a-Al30.7Si9.7O47.6N11.9 by r²SCAN (remark: a learned potential made the glass) => static dielectric constant 8.297
a-Zr25.2Hf9.8O54.5N10.4 by r²SCAN (remark: a learned potential made the glass) => static dielectric constant 23.967
a-Al22.7Si8.2La4.7Ba3.5O60.9 by r²SCAN (remark: a learned potential made the glass) => static dielectric constant 9.939
amorphous Hf90Sr10 oxynitride with 17% N by r²SCAN (remark: a learned potential made the glass) => static dielectric constant 19.468
a-In19Zn18.1Mg8.1O54.8 by r²SCAN (remark: a learned potential made the glass) => static dielectric constant 12.337
a-Al4.4Te29.6O65.9 by r²SCAN (remark: a learned potential made the glass) => static dielectric constant 19.804
amorphous germanium-arsenic-tellurium-selenium (15 at.% Ge, 22 at.% As, 19 at.% Te and 44 at.% Se) by r²SCAN (remark: a learned potential made the glass) => static dielectric constant 12.070
a-In33Ge5.8O61.2 by r²SCAN (remark: a learned potential made the glass) => static dielectric constant 15.081
amorphous Ta54Ga25Zr21 oxide by r²SCAN (remark: a learned potential made the glass) => static dielectric constant 17.982
amorphous Ti44Si29Ta27 oxide by r²SCAN (remark: a learned potential made the glass) => static dielectric constant 14.913
a-Sn16.2Zn13.4Ga9.9O60.6 by r²SCAN (remark: a learned potential made the glass) => static dielectric constant 14.807
amorphous germanium-silicon-selenium-sulfur (29 at.% Ge, 30 at.% Si, 22 at.% Se and 19 at.% S) by r²SCAN (remark: a learned potential made the glass) => static dielectric constant 12.060
amorphous germanium-arsenic-selenium (25 at.% Ge, 10 at.% As and 65 at.% Se) by r²SCAN (remark: a learned potential made the glass) => static dielectric constant 8.566
a-Hf29.2Zr4.8O62N4 by r²SCAN (remark: a learned potential made the glass) => static dielectric constant 20.226
amorphous germanium-arsenic-selenium (12 at.% Ge, 5 at.% As and 83 at.% Se) by r²SCAN (remark: a learned potential made the glass) => static dielectric constant 8.265
a-Si31.9Mg11.8O17.4N38.8 by r²SCAN (remark: a learned potential made the glass) => static dielectric constant 9.296
a-Nb14.2Hf10.2Ti6.5O69 by r²SCAN (remark: a learned potential made the glass) => static dielectric constant 22.111
amorphous Si60B25Ca15 oxynitride with 13% N by r²SCAN (remark: a learned potential made the glass) => static dielectric constant 6.053
amorphous Si55N45 at 2.652 g/cm³ by r²SCAN (remark: a learned potential made the glass) => static dielectric constant 11.470
amorphous arsenic-selenium-sulfur (32 at.% As, 5 at.% Se and 63 at.% S) by r²SCAN (remark: a learned potential made the glass) => static dielectric constant 9.122
a-Nb18.5Ti11.8O69.7 by r²SCAN (remark: a learned potential made the glass) => static dielectric constant 26.808
a-Ta14Si9.3Hf7.8O69 by r²SCAN (remark: a learned potential made the glass) => static dielectric constant 12.289
a-In26.4Sn11.3O62.3 by r²SCAN (remark: a learned potential made the glass) => static dielectric constant 15.250
amorphous germanium-antimony-sulfur (29 at.% Ge, 28 at.% Sb and 43 at.% S) by r²SCAN (remark: a learned potential made the glass) => static dielectric constant 22.230